DFT results

With r²SCAN+rVV10, we obtain for a film of antifluorite Li₂O(111) on 6H SiC(0001)B a work of separation per unit area of 2.27 J/m^2, a shortest interatomic distance across the interface of 1.65 Å and an interface dipole Δ of -3.07 eV.
Calculations on w-aluminum nitride with r²SCAN+rVV10 yield a D_calc of 3.29 g/cm3, an energy relative to the most stable decomposition products of -1665 meV/atom and a cohesion energy of 5.96 eV/atom. Experiment gives AlN (P63mc) a density of 3.25 g/cm³ (ceramic) and a cohesive energy of 5.8 eV per atom (hexagonal, atomization energy from thermochemical data at 298 K).
Calculations on NiSi on top of BeTe(110) with r2SCAN yield an interface energy per unit area of 1.53 J/m^2.
Calculations on cubic GaP(110) contacted by α-Ga(001), fit 2 with r²SCAN+rVV10 with HSE06 band edges (remark: this method failed a lab check: a barrier's change between two metals on one substrate) yield an electron Schottky barrier of 1.53 eV and a hole Schottky barrier of 0.680 eV.
Calculations on intermetallic LiHo₂Pt₃ (#12) with r2SCAN yield a D_calc of 13.63 g/cm3, an energy relative to the most stable decomposition products of -6 meV/atom and a N(EF) of 0.32 per eV per atom.
Calculations on P63mc CdSe(11-20) on P42/mmc PtS(112) with r²SCAN+rVV10 yield a work of separation per unit area of 0.862 J/m^2, a shortest interatomic distance across the interface of 2.45 Å and an interface dipole Δ of -0.222 eV.
With r²SCAN+rVV10, we obtain for P63mc ZnO(0001)A on Fd-3m C(111) a shortest interatomic distance across the interface of 1.35 Å.
Calculations on a film of tetragonal GeO₂(101) on hexagonal BeO(101̄0) with r²SCAN+rVV10 yield a work of separation per unit area of 1.75 J/m^2, a shortest interatomic distance across the interface of 1.59 Å and an interface dipole Δ of 0.661 eV.
Calculations on F-43m GaSb(110) on Fm-3m RbH(110), fit 3 with r²SCAN+rVV10 yield a work of separation per unit area of 0.981 J/m^2, a shortest interatomic distance across the interface of 1.66 Å and an interface dipole Δ of 3.79 eV.
Calculations on a film of fcc Rh(100) on cubic SrTiO₃(100) with r²SCAN+rVV10 (remark: this method failed a lab check: work of separation) yield a work of separation per unit area of 2.73 J/m^2.
Calculations on tetragonal PbF₄(001) contacted by fcc Au(100) with r²SCAN+rVV10 with HSE06 band edges (remark: this method failed a lab check: a barrier's change between two metals on one substrate) yield an electron Schottky barrier of -0.00990 eV and a hole Schottky barrier of 3.77 eV.
Calculations on Fm-3m Pt(100) on I41/amd ZrSiO4(110) with r²SCAN+rVV10 yield a shortest interatomic distance across the interface of 2.08 Å and an interface dipole Δ of 0.730 eV.
With r²SCAN+rVV10 with HSE06 band edges, we obtain for cubic BP(110) contacted by orthorhombic CaAg(010) (remark: this method failed a lab check: a barrier's change between two metals on one substrate) an electron Schottky barrier of 1.06 eV and a hole Schottky barrier of 0.893 eV.
With r²SCAN+rVV10, we obtain for a film of hexagonal Co(101̄1) on hexagonal WC(101̄1), fit 2 a work of separation per unit area of 4.71 J/m^2, a shortest interatomic distance across the interface of 2.08 Å and a ΔΦ (Co relative to WC) of 0.591 eV.
With r²SCAN+rVV10, we obtain for P63/mmc C(0001) on P-3m1 MgBr2(0001) a shortest interatomic distance across the interface of 3.50 Å and an interface dipole Δ of -0.104 eV.
With r²SCAN+rVV10 with HSE06 band edges, we obtain for rhombohedral LaAlO₃(112̄0) contacted by hexagonal Ti(101̄1) (remark: this method failed a lab check: a barrier's change between two metals on one substrate) an electron Schottky barrier of 0.677 eV and a hole Schottky barrier of 4.57 eV.
With r2SCAN, we obtain for zirconium titanium copper oxide (Zr₂Ti₂Cu₂O) (#139) a magnetic moment of 0.00 μ_B/atom.
With r²SCAN+rVV10 with HSE06 band edges, we obtain for R-3c Al2O3(0001) on Fm-3m Li2O(111) a valence band offset ΔEv (positive if lower in Li₂O) of -1.33 eV and a conduction band offset ΔEc (positive if lower in Li₂O) of 0.202 eV.
Calculations on cubic ZnSe(110) deposited on orthorhombic CuSbS₂(001) with r²SCAN+rVV10 with HSE06 band edges yield a valence band offset ΔEv (positive if lower in CuSbS₂) of -0.663 eV and a conduction band offset ΔEc (positive if lower in CuSbS₂) of 0.0390 eV.
Calculations on a film of trigonal Ta₂C(101̄0) on 4H SiC(101̄0), fit 3 with r²SCAN+rVV10 yield a shortest interatomic distance across the interface of 2.32 Å and an interface dipole Δ of -0.481 eV.
With r2SCAN, we obtain for HfSi₂ on top of BeTe(001) an interface energy per unit area of 0.446 J/m^2.
Calculations on Fm-3m Rh2P(100) on Fm-3m BaO(100) with r²SCAN+rVV10 yield a shortest interatomic distance across the interface of 1.70 Å and an interface dipole Δ of 3.96 eV.
Calculations on Fm-3m Pt(111) on P-3m1 La2O2S(0001), fit 3 with r²SCAN+rVV10 with HSE06 band edges (remark: this method failed a lab check: a barrier's change between two metals on one substrate) yield an electron Schottky barrier of 2.33 eV and a hole Schottky barrier of 1.75 eV.
With HSE06 + spin-orbit coupling, we obtain for a HgₓZn₁₋ₓTe (x = 0.6875)/Zn₀.₁₂₅Cd₀.₁₂₅Mg₀.₇₅S₀.₁₂₅Te₀.₈₇₅ heterostructure on a (001) CdTe substrate a conduction band offset ΔEc (positive if lower in Hg₀.₆₈₇₅Zn₀.₃₁₂₅Te) of 1.29 eV, a valence band offset ΔEv (positive if lower in Zn₀.₁₂₅Cd₀.₁₂₅Mg₀.₇₅S₀.₁₂₅Te₀.₈₇₅) of 0.789 eV, a calculated bandgap of Hg₀.₆₈₇₅Zn₀.₃₁₂₅Te of 0.176 eV and a calculated bandgap of Zn₀.₁₂₅Cd₀.₁₂₅Mg₀.₇₅S₀.₁₂₅Te₀.₈₇₅ of 2.26 eV.
Calculations on Ru₃Pt/HfSiO₄ with r2SCAN (remark: a learned potential made the glass) yield an electrode work function (WF) after interface cleavage of 4.70 eV and a work of separation W_sep without relaxation of 1.11 J/m^2.
With r²SCAN+rVV10 with HSE06 band edges, we obtain for orthorhombic Sr₂Ta₂O₇(010) contacted by rutile IrO₂(100) (remark: this method failed a lab check: a barrier's change between two metals on one substrate) an electron Schottky barrier of 1.73 eV and a hole Schottky barrier of 2.63 eV.
With r²SCAN+rVV10, we obtain for a film of tetragonal BaTiO₃(100) on orthorhombic SrSnO₃(010) a work of separation per unit area of 2.97 J/m^2, a shortest interatomic distance across the interface of 1.92 Å and an interface dipole Δ of 2.54 eV.
Calculations on Hf5Al4 (P63/mcm) with r2SCAN yield a ΔEf of -0.37 eV/atom.
With r²SCAN with HSE06 band edges, we obtain for Au3Pt on amorphous HfO2 (remark: a learned potential made the glass; doubtful) a hole Schottky barrier of 2.89 eV.
Calculations on a GaS/SbI₃ heterobilayer with r²SCAN+rVV10 yield a binding energy between the layers of 10.5 meV Å⁻², an interlayer separation of 3.62 Å and an interface dipole Δ of 0.00399 eV.
With r²SCAN+rVV10, we obtain for a film of cubic Fe(110) on tetragonal ZnF₂(100), fit 2 (remark: this method failed a lab check: work of separation) a work of separation per unit area of 1.58 J/m^2.
With r²SCAN+rVV10, we obtain for a film of hexagonal Zr₅Ge₃(101̄0) on orthorhombic CaZrO₃(100) a shortest interatomic distance across the interface of 2.01 Å and an interface dipole Δ of 0.675 eV.